Computed values

tetragonal TaRh2Al (P4/mmm), (110) face, slab thickness = 10.2 Å | r2SCAN+SOC | density of states within about 0.2 eV of the Fermi level: 0.649 states/eV per atom
epsilon-dititanium nitride | N12 | computed band gap: 0.00 eV